Compound & Symmetry & Case & Theory & Remark & Result \\
\hline
Ge7Sn9 & No. 156 & - & PBEsol & - & enthalpy of formation 0.05 eV atom⁻¹ \\
Cs2AuI & No. 160 & - & PBEsol & - & bulk elastic modulus 10 GPa \\
lithium hexafluorotantalate & No. 225 & - & MS2 & - & V/N 15.3 Å3/atom \\
elemental nitrogen & No. 194 & - & PET-OMAD-S+D3(BJ) (machine-learned potential) & doubtful: it relaxed to a cell whose proportions differ from the given one's by over 8% & lowest zone-center optical phonon frequency (negative if imaginary) 33.38 1/cm \\
CoAuIn & Imma & - & HSE06 & - & calculated energy gap 0.00 eV \\
RhPt2Sn & P4/mmm & -2.4% uniaxial strain along [110] & PET-OMat-S (machine-learned potential) & - & total energy per atom referenced to zero strain 6.547 meV per atom; tension-positive uniaxial stress -5.995 GPa \\
Cd4STe3 & No. 38 & - & LDA & - & V/N 30.5 Å3/atom \\
WMoRu2 & No. 65 & lattice fixed to that of WMoPt2 & HSE06 & - & DOS near EF (about ±0.2 eV) 0.948 states/eV per atom; average vF 5.021 10⁵ m/s \\